{"formula": "aminated monoclinic HfO2(001), with 3.8 bridging NH2 and 3.8 bridging OH per nm²", "case": "surface Hf atom (bonded to 5 O and N, and to O of the adsorbate; 1.2 Å below the adsorbate-free surface's top heavy atom) beside reacted acetic acid (split into C2H3O2 (on Hf) and H (on N)), coverage 0.95 per nm²", "xc": "HSE06 ΔSCF on r2SCAN+rVV10 geometries", "remark": "its lab check passed, but had no case like this; the surface is metastable, as it has a lower form; other products may be lower; less sure for a transition metal in a compound", "Hf 4f7/2 relative binding energy (substrate line set to zero) [eV]": 0.02}